Calculations on a (100) slab of K2NaScF6 (around 12 angstroms thick, outermost fluorine swapped out for chlorine) with PBEsol yield an ionization energy of 7.47 eV.

Calculations on a 2D sheet of USeO5 (space group #11) (2 ML) with HSE06+D3(BJ) yield an ionization energy of 8.06 eV.

Calculations on the (010) surface of TlInF3 (space group C2/m) (8.7 Å film) with HSE06 yield an ionization energy of 6.04 eV.

Calculations on a 2D sheet of ordered HfS1.6Se0.4 (space group #12) (2 ML) with mTASK yield an ionization energy of 6.52 eV.

With HSE06, we obtain for the (110) face of ordered Sr0.75Ca0.25S (space group #123) (11.8 Å thick layer) an ionization energy of 5.19 eV.

Calculations on the (11-20) face of CsKZn2As2 (space group #164) (10.5 Å thick layer) with LDA yield an ionization energy of 3.69 eV.

Calculations on the (110) face of BaMnAs2O8 (space group #12) (8.9 Å thick layer) with r2SCAN+rVV10 (remark: not the ground state) yield an ionization energy of 6.58 eV.

With r2SCAN+D3(BJ), we obtain for a 2D sheet of Hf2S2SeTe (space group #6) (1-layer) an ionization energy of 5.21 eV.

With HSE06+D3, we obtain for a 2D sheet of HfZrS3Te (space group #6) (1-layer) an ionization energy of 5.44 eV.

With r2SCAN, we obtain for the (010) face of MgZn2O3 (space group #9) (9.6 Å thick layer) an ionization energy of 5.74 eV.

With HISS+SOC, we obtain for the (11-20) face of MgPb3S2Se2 (space group #160) (8.2 Å thick layer) an ionization energy of 5.48 eV.

With LDA, we obtain for the (10-11) face of SrAg2Te2 (space group #164) (3.5 Å thick layer) an ionization energy of 4.26 eV.

With PBEsol, we obtain for the (11-20) surface of AcTlSe2 (space group R-3m) (13.5 Å film) an ionization energy of 4.12 eV.

Calculations on a 2D sheet of ZrSnS4 (space group #26) (1-layer) with r2SCAN+D3(BJ) yield an ionization energy of 6.92 eV.

With r2SCAN, we obtain for the (100) surface of In5AsSb4 (space group Imm2) (9.1 Å film) an ionization energy of 4.85 eV.

Calculations on the (001) face of InGa2AlO6 (space group #15) (10.4 Å thick layer) with sX-LDA yield an ionization energy of 7.97 eV.

Calculations on a 2D sheet of Al2S2Se (space group #12) (1-layer) with HISS (remark: doubtful) yield an ionization energy of 6.71 eV.

Calculations on the (100) face of ordered FrBr0.8I0.2 (space group #71) (10.5 Å thick layer) with r2SCAN+D3(BJ) yield an ionization energy of 5.25 eV.

Calculations on the (100) face of NiGaO3 (space group #148) (8.2 Å thick layer) with r2SCAN yield an ionization energy of 7.19 eV.

With r2SCAN, we obtain for the (001) face of SrGeSe3 (space group #12) (14.1 Å thick layer) an ionization energy of 5.21 eV.

Calculations on the (010) face of Ga5PAs3Sb (space group #44) (8.1 Å thick layer) with PBEsol yield an ionization energy of 4.70 eV.

With r2SCAN, we obtain for the (010) face of CsHgBrI2 (space group #11) (6.7 Å thick layer) an ionization energy of 6.52 eV.

Calculations on the (100) face of Mg2CdZnSe4 (space group #121) (14.8 Å thick layer) with HSE06 yield an ionization energy of 6.64 eV.

Calculations on the (100) surface of CsCl2 (space group I4/mmm) (9.4 Å film) with HSE12s yield an ionization energy of 6.64 eV.